When a neutral As atom on C's site in hydrogen-covered diamond (001) with 2×1 periodicity (lateral cell area of 1.01 nm²) is calculated with rev-vdW-DF2//r²SCAN+rVV10 (remark: r2SCAN+rVV10 missed its lab check; a carrier lies partly on the slab's underside; its electronic state is in doubt; may include the trapping of the dopant's carrier), the ΔE(9→3) between dimer rows, negative when favorable is -2.18 eV, the E(layer 3, under a dimer row) − E(layer 9) is 0.21 eV, the E$_{seg}$, 9th → 4th layer, between dimer rows (negative if favorable) is -1.26 eV, the ΔE$_{seg}$ (L9 → L4, sub-dimer-row site), <0 favourable is 0.66 eV and the ΔE(9→6), negative when favorable is -0.05 eV.